Simulation summary

formula & system & functional & remark & result \\
\hline
amorphous InGaZnO$_4$ generated with a cooling rate of 270 K/ps & O atom (neighbours Ga at 1.89 Å (which has 4 O), Zn at 2.06 Å (4 O), In at 2.27 Å (4 O), In at 2.45 Å (5 O); 2.45 Å from the defect) at an O vacancy (charge +1; the missing O was bonded to 3 In and 1 Ga; nearest metals In at 1.5 Å, In at 2.1 Å, In at 2.4 Å, Ga at 2.8 Å and In at 3.6 Å) & LAK on r2SCAN geometries & a learned potential made the glass; this form is never the stable one in HSE06 & net s spin on the atom (in its PAW sphere) 0.006 electrons; net p spin on the atom (in its PAW sphere) 0.036 electrons \\
amorphous Ga2O3 & Ga atom (neighbours O at 1.87, 1.89, 1.91, 1.95 and 1.96 Å; nearest metal Ga at 2.89 Å; 2.53 Å from the defect) at interstitial H (charge 0; as unbonded H; nearest metals Ga at 2.4 Å, Ga at 2.4 Å, Ga at 2.5 Å, Ga at 2.7 Å and Ga at 3.0 Å) & HSE06 on r2SCAN geometries & a learned potential made the glass; this form is never the stable one in HSE06 & net s spin on the atom (in its PAW sphere) -0.002 electrons; net p spin on the atom (in its PAW sphere) -0.003 electrons; net d spin on the atom (in its PAW sphere) 0.001 electrons \\
amorphous Ga-Zn oxide (Ga:Zn = 1:2) & O atom (neighbours Ga at 1.88 Å (which has 4 O), Ga at 1.93 Å (5 O), Zn at 1.97 Å (3 O); 3.16 Å from the defect) at an O vacancy (charge +1; the missing O was bonded to 4 Zn; nearest metals Zn at 1.7 Å, Zn at 1.7 Å, Zn at 2.2 Å, Zn at 3.2 Å and Zn at 3.3 Å) & r²SCAN & a learned potential made the glass; the structure isn't a minimum in HSE06; this form is never the stable one in HSE06 & net s spin on the atom (in its PAW sphere) 0.005 electrons; net p spin on the atom (in its PAW sphere) 0.038 electrons \\
In-Ga-Zn oxide (amorphous, 2:1:2 metal atomic ratio) & In atom (neighbours O at 2.11, 2.19, 2.20, 2.20, 2.21 and 2.62 Å; nearest metal Zn at 3.09 Å; 4.89 Å from the defect) at an O vacancy (charge +1; the missing O was bonded to 2 In and 2 Zn; nearest metals In at 2.3 Å, In at 2.3 Å, Zn at 2.7 Å, Zn at 3.1 Å and In at 3.7 Å) & HSE06 on r2SCAN geometries & a learned potential made the glass; it may ionize in a larger cell; this form is never the stable one in HSE06 & net s spin on the atom (in its PAW sphere) 0.010 electrons; net p spin on the atom (in its PAW sphere) 0.002 electrons; net d spin on the atom (in its PAW sphere) 0.000 electrons \\